DFT results

ordered GeS0.4Te0.6(010) (Cm), 4.0 Å thick film | DFT-PBE | ionization energy 4.9 eV
hexagonal lanthanum(III) oxide(10-11), 8.9 Å thick film | HSE06@PBE | calculated band gap 2.5 eV; vs observed: bulk La2O3 (P-3m1): band gap = 6.0 eV
Ga2Al4PAs5 (Cm) | HSE06@PBE | calculated widest gap near the Fermi level 1.920 eV | calculated gap between filled and empty levels 1.920 eV
ordered PdSi0.25Ge0.75 (Pm) | AM05 | density of states within about 0.4 eV of the Fermi level 0.273 states/eV per atom
MoSSe (P-3m1), N at the S position (N_S), 1 out of 8 | GFN1-xTB (tight binding) (remark: doubtful: it relaxed to a cell whose proportions differ from the given one's by over 8%) | calculated gap between filled and empty levels 0.000 eV
CdCrSe2 (R3m) | WC | net moment 1.0 μB/atom
ordered GeS0.5Se0.5 (Pmc21) | rev-vdW-DF2 | volume 22 Å³/atom
CoAl5, (001) surface slab, ~13 Å thick ({111} of the parent cubic lattice) | DFT-PBEsol | work function 4.2 eV
YAlO3, (11-20) film, about 11 Å thick, with Se for the outermost O | DFT-PBE | ionization energy 7.0 eV
AlCu, (10-10) surface slab, ~7 Å thick ({211} of the parent cubic lattice), outermost Cu replaced by Ru | DFT-PBEsol | density of states within about 0.2 eV of the Fermi level 0.442 states/eV per atom
silicon dioxide(110) (I-4), 18.8 Å thick film | DFT (r2SCAN) (remark: doubtful: it includes the strain energy of another functional's geometry) | surface energy 1.8 J/m2; vs observed: SiO2 (phase not stated): mean surface energy = 0.287 J/m²
CoFe(001) (Imma), 15.9 Å thick film | DFT (r2SCAN) | work function 4.9 eV
Al2GaAs3 (P3m1) | DFT-PBEsol | volume 23 Å³/atom
CoPtGeSi (P21) | DFT-PBEsol | shortest distance between two atoms 2.296 Å
VMoB4 (Pmmm), Nb at the vanadium position (Nb_V), 1 out of 4 | r²SCAN+SOC | density of states within about 0.4 eV of the Fermi level 0.429 states/eV per atom
CoNi3Si8 (Cmmm), As at the Si position (As_Si) (next to 2 Co, 2 Ni and 6 Si), with 6.25% arsenic | DFT-PBEsol | density of states within about 0.4 eV of the Fermi level 0.250 states/eV per atom
Be24HfMn (C2/m), neutral Be-site vacancy (V_Be) (site 3 of 10), 26 atoms per supercell | DFT-PBE | density of states within about 0.4 eV of the Fermi level 0.225 states/eV per atom | spin polarisation near the Fermi level 0.42 % | net spin moment of the cell 2.093 μB | largest spin moment on one atom 2.247 μB
TiMo3Se3Te5 (P3m1), As at the Se position (As_Se) (site 3 of 3), 1 out of 9 | DFT (LDA) | density of states within about 0.4 eV of the Fermi level 0.354 states/eV per atom
A15 Nb3Si (Pm-3n) | DFT-PBEsol | bulk modulus 196 GPa
vanadium hemicarbide(10-10) (P-3m1), 9.9 Å thick film | DFT-PBEsol | calculated band gap 0.0 eV; vs observed: bulk VC0.5 (alloy, orthorhombic, Pbcn): band gap = 0 eV (a metal, no gap)
ordered Ba0.5Sr0.5MnO3 (P-6m2) | DFT (r2SCAN) (remark: not the ground state) | net moment 0.6 μB/atom
Cd2HgSeTe2(11-20) (P3m1), 9.0 Å thick film | DFT-PBEsol | mean distance to the nearest neighbour 2.686 Å | distance between the film's outermost nuclei 7.479 Å | shortest distance between two atoms 2.585 Å
InBiSc2Te6 (Pm) | r²SCAN+rVV10 (remark: doubtful: it includes the strain energy of another functional's geometry) | energy of mixing from BiScTe3 and InScTe3 in the R3m structure 1.384 meV/atom
ordered Ge0.25Si0.75O2 (P2/m), neutral Si-site vacancy (V_Si) (site 1 of 2), 48-atom supercell, elemental reference states | DFT (r2SCAN) | defect formation energy 15.3 eV